Calculated properties

an isolated pair of neutral Be and Nb atoms, lowest electronic state found, spin-unrestricted by scalar-relativistic LDA (remark: unlike r2SCAN's) => 2M_S at R = 1.6 Å 1
reaction Ru(Me-amd)2(CO)2* → Ru(Me-amd)(CO)2* + Me-amd* on Ru(10-15), Me-amd: N,N'-dimethylacetamidinate by r2SCAN+rVV10//rev-vdW-DF2 (remark: this method puts whole depositions too far uphill) => ΔE of reaction with adsorbates at infinite separation -1.64 eV
beta-silicon nitride (space group P6₃/m), Ge_N, charge +2, spin 1/2, on the N site with 3 Si at a mean 1.73 Å, about C1 symmetry, nucleus: N with 3 Si at 1.68 to 1.75 Å, 3.02 Å from the atom with the most spin by PBEsol on HSE06 geometries (remark: this charge is never the stable one) => ¹⁴N isotropic hyperfine coupling constant 15.6 MHz, axial part b of the ¹⁴N hyperfine interaction (A∥ = a_iso + 2b) 4.84 MHz, ¹⁴N quadrupole coupling constant e²qQ/h -1.55 MHz, Voronoi atomic spin population ρ 0.094 electrons
amorphous SiO₂ film surface with an areal OH density of 4.1/nm², reaction Hacac → acac* + H* (by O-H scission, opening one of the surface's Si-O bonds; Hacac = acetylacetone (enol)), 1.45 nm² supercell by rev-vdW-DF2//r2SCAN+rVV10 (remark: not checked against measurements; one patch of a glass that a learned potential made; the slab has a lower form) => E(adsorbed products) − E(separated reactants) -0.66 eV
the reaction AlH3F* → AlH3* + F* on Al-terminated γ-TiAl(110) by r2SCAN+rVV10//rev-vdW-DF2 (remark: the same calculation in rev-vdW-DF2 missed its lab check; a bond is so stretched that an adsorbate may be little more than its pieces; the barrier may be far too high, as the path may not begin at the reactant's lowest pose; the slab's lower magnetic state isn't used) => energy barrier for the surface reaction from the adsorbed initial state 1.13 eV
tungsten carbide (space group P6̄m2), random distribution of S on the C sublattice, mean over directions with stationary atoms, defect-to-lattice-site ratio 11.8:100, or 24% of the carbon positions by LDA + Kubo-Greenwood on PBEsol geometries (remark: not checked against measurements) => ρ0 77.0 μΩ cm, ρ_res/c (c = defect concentration) 6.5 μΩ cm per % of sites
rock-salt magnesium oxide, Al_Mg, defects of charge +1 at 1 × 10²⁰ cm⁻³, no scattering by free electrons or holes by r2SCAN + T-matrix and Boltzmann transport (remark: this method missed its lab check on dopants that give free carriers; the defect's scattering is probably a little low) => lattice contribution to thermal conductivity at 300 K including boundary scattering with Lb = 20 nm 18.5 W/m-K, lattice contribution to thermal conductivity at 300 K including boundary scattering with Lb = 100 nm 30.3 W/m-K, lattice contribution to thermal conductivity at 300 K including boundary scattering with Lb = 1000 nm 41.3 W/m-K
amorphous HfO₂ film surface with an areal OH density of 6.7/nm², reaction [C2H3O2]* + Hf(OtBu)4 → OtBu* + [C2H3O2]Hf(OtBu)3* (Hf(OtBu)4 = tetrakis(tert-butoxo)hafnium) at a full inhibitor layer of acetic acid (bound by AcOH + OH* → C2H3O2* + H2O; 6.7 per nm²), less one molecule per cell,, 1.19 nm² supercell by ωB97M-V//r2SCAN+rVV10 (remark: not checked against measurements; crowded by its periodic images; from a constrained structure, not a true saddle; one patch of a glass that a learned potential made; other bonds change too) => surface reaction barrier starting from the adsorbed state 1.62 eV
amorphous TiO₂ film surface with an areal OH density of 4.1/nm², reaction O-H* + Mo(MeCp)(CO)2(NO) → O-Mo(CO)2(NO)* + MeCpH (Mo(MeCp)(CO)2(NO) = dicarbonyl(methylcyclopentadienyl)(nitrosyl)molybdenum), lateral cell area 1.46 nm², under 10 Pa of gas by transition-state theory on optB88-vdW//r2SCAN+rVV10 (remark: r2SCAN+rVV10 missed its lab check on sticking probabilities; one patch of a glass that a learned potential made) => log10 of the net turnover frequency in s⁻¹ at 150 °C, neglecting competing reactions -2.1, log10 of the net turnover frequency in s⁻¹ at 250 °C, neglecting competing reactions -1.2, log10 of the net turnover frequency in s⁻¹ at 350 °C, neglecting competing reactions -0.7, log10 of the net turnover frequency in s⁻¹ at 450 °C, neglecting competing reactions -0.6
an isolated pair of neutral H and Co atoms, lowest electronic state found, relative to the separate atoms by scalar-relativistic ωB97M-V (remark: not checked against measurements) => interatomic potential energy U(r) at r = 0.6 Å 31.61 eV, interatomic potential energy U(r) at r = 0.7 Å 17.44 eV, interatomic potential energy U(r) at r = 0.8 Å 9.444 eV, interatomic potential energy U(r) at r = 0.9 Å 4.818 eV, interatomic potential energy U(r) at r = 1 Å 1.719 eV, interatomic potential energy U(r) at r = 1.1 Å -0.187 eV
polar Pca2₁ phase of HfO₂ with 6.25 cat.% Gd and 6.25 cat.% Ta, zero pressure, single Hf₂₈Gd₂Ta₂O₆₄ SQS realization, uniform (no nucleation or domain walls) switching through the tetragonal phase by LDA (remark: the same calculation in r2SCAN+rVV10 missed its lab check; real films switch at far lower fields) => intrinsic coercive field from max. dE/dP along the path, forward switching 15.5 MV/cm, theoretical intrinsic coercivity from the steepest slope of the polarization-reversal path, backward 16.2 MV/cm
gas-phase reaction Ti(NMe2)3(hmds) → Ti(NMe2)3 + hmds, hmds: bis(trimethylsilyl)amido by ωB97M(2)//PBE0-D3(BJ) (remark: not checked against measurements) => BDE_298 427.7 kJ mol⁻¹